Calculated properties

crystal	case	functional	remark	result
a-SiO2 with an OH site density of 4.1 sites/nm²	reaction O-H* + SiMe3(NHSiMe3) → O-SiMe3* + SiMe3(NH2) (SiMe3(NHSiMe3) = hexamethyldisilazane), in-plane cell area 1.45 nm²	HSE06-D3(BJ)//r2SCAN+rVV10	not checked against measurements; one patch of a glass that a learned potential made; the reference surface relaxed to a lower form; the slab has a lower form	reaction energy from the separated reactants to the adsorbed products -1.52 eV; reaction energy to the fully separated products, referenced to the separated reactants -0.78 eV; byproduct desorption energy, E_des 0.74 eV
the reaction MoF2* + H* → MoF* + HF* on Mo(110)	-	RPBE//rev-vdW-DF2	this method puts whole depositions too far uphill	surface reaction energy ΔE, each adsorbate in its own cell 1.61 eV
reaction Al(CH3CH(CH2)CH3)* + H* → Al* + CH3CH(CH3)CH3* on Al-terminated RuAl(100)	-	rev-vdW-DF2	this method puts whole depositions too far uphill	surface reaction energy ΔE, each adsorbate in its own cell -0.37 eV
bare Ru(0001)	reaction Ru(dmbd)(CO)3 → C9H9O3Ru* + H* (by C-H scission; Ru(dmbd)(CO)3 = tricarbonyl(2,3-dimethylbutadiene)ruthenium) at a full inhibitor layer of acetic acid (bound by AcOH → C2H3O2* + ½ H2; 7.6 per nm²), less one molecule per cell,, 1.57 nm² cell	r2SCAN+rVV10	not checked against measurements; a product has no bond to the surface, and might desorb	reaction energy from the separated reactants to the adsorbed products 0.54 eV
a-MoO3 with 4.1 OH/nm² (Mo native oxide model)	reaction C2H5O* → C2H4 + OH* at a full inhibitor layer of ethanol (bound by EtOH + OH* → C2H5O* + H2O; 3.4 per nm²), in-plane cell area 1.46 nm²	r2SCAN+rVV10	this method missed its lab check on layers' densities and losses; one patch of a glass that a learned potential made	reaction energy including product desorption 1.05 eV
the reaction Rh(acac)2* + H* → Rh(acac)* + Hacac* on Rh(211)	Hacac: acetylacetone (enol), acac: acetylacetonate	optB88-vdW//rev-vdW-DF2	this method puts whole depositions too far uphill	surface reaction energy ΔE, each adsorbate in its own cell -0.12 eV
IrO(CH2CHCH2)(a) → IrO(a) + CH2CHCH2(a) on the iridium (211) surface	-	rev-vdW-DF2	this method puts whole depositions too far uphill	surface reaction energy ΔE, each adsorbate in its own cell -1.02 eV
InN(0001) with co-adsorbed H on surrounding sites	reaction Al(CH3)3(g) + NH2* → NH(Al(CH3)2)* + CH4(g) (exchange with a surface group; the two bonds swap partners) at a surface In atom, H on 3 of every 4 surface atoms, including a neighbouring In, 1.30 nm² slab cell	RPBE//r2SCAN+rVV10	not checked against measurements; other bonds change too; the surface rearranged as it relaxed	reaction energy with both reactants and products at infinite separation -0.59 eV; energy of reaction from isolated reactants to adsorbed products, before any product desorbs -0.49 eV; E_des (product) -0.09 eV
the reaction SiClF3* → SiF3* + Cl* on Si-terminated C49-TiSi2(021) (axes a < c < b)	-	rev-vdW-DF2	not checked against measurements	surface reaction energy ΔE, each adsorbate in its own cell -1.08 eV
Cl-transfer step from adsorbed SiHCl2 to the Ni(111) surface, SiHCl2* → SiHCl* + Cl*	-	r2SCAN+rVV10//rev-vdW-DF2	not checked against measurements	surface reaction energy ΔE, each adsorbate in its own cell -0.61 eV
hydroxylated monoclinic HfO2(-111) with 2.3 terminal and 2.3 bridging OH/nm²	reaction O-Hf(C5H5)(NMe2)2* + O → O-Hf(C5H5)(NMe2)(NMeCH2)* + OH (hydrogen abstraction by a radical; following O-H* + HfCp(NMe2)3 → O-Hf(C5H5)(NMe2)2* + HNMe2; the grafted Hf is bonded to two O of the surface), in-plane supercell area 1.31 nm²	rev-vdW-DF2//r2SCAN+rVV10	not checked against measurements	reaction energy with both reactants and products at infinite separation -1.01 eV
the reaction CH3N(CH2)CHC(CH2)O* → CH2N(CH2)CHC(CH2)O* + H* on Cu(111)	-	r2SCAN+rVV10//rev-vdW-DF2	not checked against measurements	surface reaction energy ΔE, each adsorbate in its own cell 0.40 eV
a-Si3N4 surface bearing 4.3 NH2 groups and 4.3 NH groups per nm²	reaction N-H* + Hf(MeCp)2Me(OMe) → N-Hf(MeCp)2Me* + MeOH (Hf(MeCp)2Me(OMe) = methoxo(methyl)bis(methylcyclopentadienyl)hafnium) at a full inhibitor layer of acetylacetone (enol) (bound by Hacac + NH2* → C5H7O2* + NH3; 3.4 per nm²), less one molecule per cell,, in-plane cell area 1.16 nm²	rev-vdW-DF2//r2SCAN+rVV10	not checked against measurements; a spectator ligand has slipped on or left its metal; its edge-sharing tetrahedra may be unusually reactive; one patch of a glass that a learned potential made; the slab has a lower form	reaction energy from the separated reactants to the adsorbed products 2.49 eV
decomposition of adsorbed SiH3OC(CH3)(CHC(CH3)(O)) to adsorbed acetylacetonate and adsorbed SiH3 on the ruthenium/silicon-terminated (110) face of RuSi in the CsCl structure	acac: acetylacetonate	rev-vdW-DF2	not checked against measurements; a lower, chelated state may have been missed	surface reaction energy ΔE, each adsorbate in its own cell 0.25 eV
CH2NC(ads) → CH2(ads) + CN(ads) on mixed-terminated (Ni/Si) NiSi(111)	-	optB88-vdW//rev-vdW-DF2	not checked against measurements	surface reaction energy ΔE, each adsorbate in its own cell -0.24 eV
elementary step AlClI3* → AlClI2* + I* at the Al/Ni-terminated (110) surface of NiAl	-	r2SCAN+rVV10//rev-vdW-DF2	this method puts whole depositions too far uphill; an adsorbate has partly split; a pose with a barely broken bond is lower	surface reaction energy ΔE, each adsorbate in its own cell 0.02 eV